| Compound | Space group | Theory | Remark | Magnetic moment per atom [μB per atom] |
|---|---|---|---|---|
| Mg38GeO40 | Cmmm | DFT-HSE06 | - | 0.00 |
| GdPaHf6O16 | P1 | DFT-r2SCAN | the magnetic order is undecided | 0.29 |
| Bi3Ni3O11 | Pn-3 | DFT-r2SCAN | the magnetic order is undecided | 0.03 |
| Mo3Y2N6 | P6_3/mcm | r2SCANh | - | 0.00 |
| CoPtHg8 | Pm-3m | DFT-r2SCAN | - | 0.00 |
| W2TaAl2LiN6 | C222_1 | DFT-r2SCAN | - | 0.00 |
| Hf2CaSiO7 | Cmcm | HSEsol | - | 0.00 |
| GeIrO2 | P-3 | DFT-r2SCAN | - | 0.00 |
| RuSn8Zn15O32 | C2/m | r2SCANh | the magnetic order is undecided | 0.00 |
| InSn2Sb | I-42d | r2SCAN+rVV10 | - | 0.00 |
| NaPd3Si2 | Imm2 | DFT-r2SCAN | - | 0.00 |
| Ru8Ti5Ge3 | Pm-3m | DFT-r2SCAN | - | 0.00 |
| AlNaO2 | Pnma | r2SCAN+rVV10 | - | 0.00 |
| InTe | P-62c | DFT-r2SCAN | - | 0.00 |
| SnPt2K | Pmmn | DFT-r2SCAN | - | 0.00 |
| CaOs2 | P63/mmc | DFT-r2SCAN | - | 0.00 |